{"compound": "(010)-oriented In2ScAlN4 surface", "space_group": "#8", "system": "8.6 Å thick layer", "method": "DFT (PBE)", "CBM depth below vacuum [eV]": 3.77}
{"compound": "(11-20)-oriented BaAlSiH surface", "space_group": "#156", "system": "10.8 Å thick layer", "method": "DFT (PBE)", "CBM depth below vacuum [eV]": 3.21}
{"compound": "Ta2O5", "space_group": "C2/m", "system": "(001) surface, 3.4 Å film", "experimental value": "Ta2O5 (phase not stated): electron affinity = 3.3 eV", "method": "HSE06@PBE", "CBM depth below vacuum [eV]": 3.62}
{"compound": "3R-WS2", "system": "freestanding sheet, N = 2 layers", "method": "HSE06@PBE", "remark": "doubtful", "CBM depth below vacuum [eV]": 3.58}
{"compound": "Tl2HF", "system": "freestanding sheet", "method": "revPBE", "remark": "doubtful", "CBM depth below vacuum [eV]": 2.97}
{"compound": "ZrTi2SnS8", "space_group": "Pm", "system": "sheet, 1 layer", "method": "PBE+D3(BJ)", "CBM depth below vacuum [eV]": 5.82}
{"compound": "(0001)-oriented SiGe surface", "space_group": "#166", "system": "19.4 Å film with H-terminated surfaces", "method": "DFT (PBE)", "CBM depth below vacuum [eV]": 3.77}
{"compound": "(11-20)-oriented InBP2 surface", "space_group": "#160", "system": "5.5 Å thick layer", "method": "DFT (PBEsol)", "CBM depth below vacuum [eV]": 4.21}
{"compound": "InGaAsBi", "space_group": "R3m", "system": "(11-20) surface, 8.8 Å film", "method": "DFT (PBE)", "CBM depth below vacuum [eV]": 3.66}
{"compound": "(11-20)-oriented Mg2Zn3S5 surface", "space_group": "#160", "system": "7.7 Å thick layer", "method": "DFT (PBEsol)", "CBM depth below vacuum [eV]": 3.40}
{"compound": "rutile MgF2", "space_group": "P42/mnm", "system": "(001) surface, 4.6 Å film", "method": "HSE06+D3(BJ)", "CBM depth below vacuum [eV]": 1.59}
{"compound": "(100)-oriented Cd2HgTe3 surface", "space_group": "#119", "system": "7.1 Å thick layer", "method": "WC", "CBM depth below vacuum [eV]": 4.08}
{"compound": "W2Se3Te", "space_group": "P21/m", "system": "sheet, 2 layers", "method": "optB86b-vdW", "CBM depth below vacuum [eV]": 3.62}
{"compound": "CrSBr", "space_group": "#59", "system": "freestanding sheet, N = 2 layers", "method": "r2SCAN+rVV10", "CBM depth below vacuum [eV]": 5.44}
{"compound": "SnSSe", "space_group": "#156", "system": "freestanding sheet, 1 ML", "method": "revPBE+D3(BJ)", "remark": "doubtful", "CBM depth below vacuum [eV]": 5.22}
{"compound": "(100)-oriented Lu4S5O surface", "space_group": "#5", "system": "14.7 Å thick layer", "method": "r2SCAN meta-GGA", "CBM depth below vacuum [eV]": 2.92}
{"compound": "(11-20)-oriented B2NP surface", "space_group": "#160", "system": "7.2 Å thick layer", "method": "optB88-vdW", "CBM depth below vacuum [eV]": 4.96}
{"compound": "(010)-oriented PtPdSe4 surface", "space_group": "#14", "system": "11.8 Å thick layer", "method": "DFT (PBEsol)", "CBM depth below vacuum [eV]": 4.45}
{"compound": "(110)-oriented vacancy-ordered double perovskite Cs2PbCl6 surface", "system": "11.5 Å thick layer", "method": "DFT (PBE)", "CBM depth below vacuum [eV]": 5.77}
{"compound": "MoSeTe", "system": "sheet", "method": "HSE06@PBE", "remark": "doubtful", "CBM depth below vacuum [eV]": 4.61}
{"compound": "Sb6Se2Te7", "space_group": "C2/m", "system": "sheet, 1 layer", "method": "DFT-LDA", "CBM depth below vacuum [eV]": 4.65}
{"compound": "GeTe", "system": "thin film exposing the (11-20) face, with a thickness of about 13 Å", "method": "SCAN", "CBM depth below vacuum [eV]": 4.21}
{"compound": "(100)-oriented tetragonal rutile SnO2 surface", "system": "7.2 Å thick layer", "experimental value": "SnO2 (P42/mnm): electron affinity = 4.9 eV", "method": "DFT (PBEsol)", "CBM depth below vacuum [eV]": 6.40}
{"compound": "(010)-oriented CdHg4ZnSe6 surface", "space_group": "#8", "system": "6.4 Å thick layer", "method": "PBE+D3(BJ)", "CBM depth below vacuum [eV]": 4.11}